Computed values

According to DFT-PBEsol, magnesium lead sulfide (MgPb3S4) [Pm-3m, no. 221] has a volume per atom of 24.1 Å³ per atom.
According to DFT (LDA), hafnium titanium carbide (Hf2TiC3) [Immm, no. 71] (keeping the Nb2TiC3 lattice) has a density of states within about 0.2 eV of the Fermi energy of 0.138 states/eV per atom.